Computed values

compound	symmetry	system	functional	result
MoRuGe4	P21/m	(100) surface, 6.3 Å film	r2SCAN	average nearest-neighbor distance ⟨dNN⟩ 2.556 Å; separation of the film's two opposite outermost atomic planes 5.311 Å; smallest interatomic separation 2.499 Å
BaCaPt	P4/nmm	(100) slab, d_slab = 7.1 Å	r2SCAN	average nearest-neighbor distance ⟨dNN⟩ 2.973 Å; separation of the film's two opposite outermost atomic planes 5.742 Å; smallest interatomic separation 2.836 Å
AuLaO	P4/nmm	(101) slab, d_slab = 14.1 Å	HSE06	average nearest-neighbor distance ⟨dNN⟩ 2.542 Å; separation of the film's two opposite outermost atomic planes 12.52 Å; smallest interatomic separation 2.307 Å
Hg5S2Te3	I-4m2	(100) surface, 4.4 Å film	r2SCAN	average nearest-neighbor distance ⟨dNN⟩ 2.602 Å; separation of the film's two opposite outermost atomic planes 4.061 Å; smallest interatomic separation 2.467 Å
Nb₂S₆Se₄Sn₃	Cm	2D slab, 2-layer slab	r2SCAN+D3(BJ)	average nearest-neighbor distance ⟨dNN⟩ 2.510 Å; thickness d from the bottommost to the topmost atom 9.159 Å; mean interlayer distance 5.957 Å
ZrSn2SSe5	Cm	sheet, 1 layer	HSE06+D3	average nearest-neighbor distance ⟨dNN⟩ 2.630 Å; thickness d from the bottommost to the topmost atom 3.354 Å; a-axis length 3.784 Å; b-axis length 19.69 Å
AgBO₄Zn₂	I-42m	(100) slab, d_slab = 4.7 Å	r2SCAN	average nearest-neighbor distance ⟨dNN⟩ 1.714 Å; separation of the film's two opposite outermost atomic planes 3.843 Å; smallest interatomic separation 1.441 Å
BaBi₃	Pm-3m	(311) slab, d_slab = 4.6 Å	r2SCAN	average nearest-neighbor distance ⟨dNN⟩ 3.276 Å; separation of the film's two opposite outermost atomic planes 3.463 Å; smallest interatomic separation 3.091 Å
Al₄RhRu₃	P4/mmm	(110) slab, d_slab = 8.4 Å	r2SCAN	average nearest-neighbor distance ⟨dNN⟩ 2.556 Å; separation of the film's two opposite outermost atomic planes 6.322 Å; smallest interatomic separation 2.525 Å
Au₄YZn₃	R-3m	(10-10) slab, d_slab = 5.1 Å	PBEsol	average nearest-neighbor distance ⟨dNN⟩ 2.609 Å; separation of the film's two opposite outermost atomic planes 3.243 Å; smallest interatomic separation 2.490 Å
CoPRh	P4/nmm	(100) slab, d_slab = 8.7 Å	r2SCAN	average nearest-neighbor distance ⟨dNN⟩ 2.211 Å; separation of the film's two opposite outermost atomic planes 7.010 Å; smallest interatomic separation 2.165 Å
HfPtSi₂	Pmn2₁	(010) slab, d_slab = 11.4 Å	r2SCAN	average nearest-neighbor distance ⟨dNN⟩ 2.494 Å; separation of the film's two opposite outermost atomic planes 10.65 Å; smallest interatomic separation 2.349 Å